First-principles data

Q: What does HSE06 give for a Sb-on-Te substitution in Sc2Se2Te (Immm) (1-in-9 replacement)?
A: The cell parameter a is 3.975 Å, the b-axis length is 5.365 Å, the c-axis length is 12.65 Å, the average nearest-neighbor distance at the 4-coordinate dopant site is 2.940 Å and the per-atom volume change ΔV/V_0 is -0.108 %.

Task: estimate the PBEsol result for SrTe3 (P-421m).
Answer: mean atomic volume 31.3 Å³ per atom

Task: estimate the HSE06 result for the (100) surface of Cs2AuMnBr6 (I4/mmm) (11.6 Å film).
Answer: valence band maximum below the vacuum level 7.04 eV

Q: What does HSE06 give for a neutral P vacancy (next to 2 Ga and 2 In) in InGa2P2Sb (Cm) (36 atoms/cell)?
A: The calculated largest eigenvalue gap in the neighborhood of the Fermi level is 0.481 eV and the calculated gap between the highest occupied and lowest unoccupied levels is 0.000 eV.

Q: What does PBEsol give for an In-on-Ge substitution (site 1 of 3) in a sheet of Ge4SSe3 (1-in-16 replacement)?
A: The cell parameter a is 7.830 Å, the b-axis length is 8.090 Å, the separation of the outermost nuclei along the surface normal is 2.759 Å, the average nearest-neighbor distance at the 3-coordinate dopant site is 2.732 Å and the relative change in area per atom is -0.018 %.

Task: estimate the optPBE-vdW result for a neutral Hf vacancy (site 1 of 2) in Hf3MnN (Cmcm) (30-atom host supercell, chemical potentials taken from the elemental phases) (remark: doubtful: it includes the strain energy of another functional's geometry).
Answer: ΔE_f 4.68 eV

Task: estimate the SCAN result for CoIr3Sb4P4 (P1) (remark: doubtful: it includes the strain energy of another functional's geometry).
Answer: enthalpy of mixing ΔH_mix from the P21/c end members IrSbP and CoSbP 11.59 meV/atom

Q: What does PBEsol give for a Be-on-Co substitution in L12 TaCo3 (Pm-3m) (4.17% Be substitution)?
A: The density of electronic states g(E) within roughly 0.4 eV on either side of the Fermi level is 1.018 states/eV per atom.

Task: estimate the r2SCAN+rVV10 result for the (100) surface of Sr4PbS5 (I4/mmm) (4.2 Å film).
Answer: valence band maximum below the vacuum level 4.73 eV

Task: estimate the r2SCAN+SOC result for Y6GeTe3Se2 (C2/m) (remark: doubtful: it includes the strain energy of another functional's geometry).
Answer: E_f -1.72 eV per atom

Task: estimate the SOGGA result for neutral Ar at an interstitial site in Sr2PdCu4Sb3 (P-4m2) (30 atoms/cell).
Answer: density of electronic states g(E) within roughly 0.4 eV on either side of the Fermi level 0.294 states/eV per atom

Task: estimate the SevenNet-0 (machine-learned potential) result for CaBi2O4 (C2/m).
Answer: mean atomic volume 18.0 Å³ per atom

Task: estimate the HSE06 result for Bi substituting for Te (site 3 of 3) in a sheet of Sb4STe5 (1 in 10) (remark: doubtful: this method may have relaxed the cell to another structure than the given one).
Answer: calculated largest eigenvalue gap in the neighborhood of the Fermi level 0.646 eV

Q: What does PBEsol give for a neutral Ta vacancy (site 3 of 4) in Ta8Nb5 (P-1) (26-atom host supercell, Ta-rich regime)?
A: The ΔE_f is 3.34 eV.

Task: estimate the r2SCAN+rVV10 result for the (10-10) MgHf2Ni4Al surface (P-3m1) (d_slab = 10.7 Å).
Answer: work function φ 3.93 eV

Task: estimate the r2SCAN result for the (101) ScHf4Rh5 surface (P4/mmm) (d_slab = 9.5 Å).
Answer: surface energy γ 2.25 J/m²

Task: estimate the r2SCAN result for the (100) RbAgHgTe2 surface (C2/m) (d_slab = 6.9 Å).
Answer: average nearest-neighbor distance ⟨d_NN⟩ 2.962 Å, film thickness measured between the outermost atomic centers 4.109 Å and closest atom–atom distance 2.788 Å

Q: What does HSE06 give for Sc5GeTe5 (C2/m) (remark: doubtful: it includes the strain energy of another functional's geometry)?
A: The E_f is -1.35 eV per atom.

Task: estimate the rMS-RPBEl result for HfPt6Ag (P4/mmm).
Answer: density of electronic states g(E) within roughly 0.4 eV on either side of the Fermi level 0.770 states/eV per atom

Q: What does TPSS give for a Zn-on-Al substitution in β-NiAl (6.25% Zn substitution)?
A: The density of electronic states g(E) within roughly 0.4 eV on either side of the Fermi level is 0.450 states/eV per atom.

Q: What does rev-vdW-DF2 give for a neutral Sc-on-Te antisite defect in Sc10Ge3Te3 (P-62m) (32 atoms/cell)?
A: The density of electronic states g(E) within roughly 0.4 eV on either side of the Fermi level is 0.932 states/eV per atom.

Q: What does r2SCAN give for a neutral Ga vacancy in LaNi3GaB (P-31m) (36-atom host supercell, chemical potentials taken from the elemental phases) (remark: doubtful)?
A: The ΔE_f is 0.98 eV.

Task: estimate the HSE06 result for the (11-20) FrRuF6 surface (R-3m) (d_slab = 8.1 Å).
Answer: calculated band gap 3.86 eV

Q: What does PBEsol+DMFT give for a (001) film of NiCuTe (about 12 Å thick (on the ordered crystal's own axes), with Mn for the outermost Cu)?
A: The maximum dynamically screened moment of a d shell in the paramagnetic state is 3.814 Bohr magnetons and the largest instantaneous d-shell moment m_inst is 3.904 Bohr magnetons.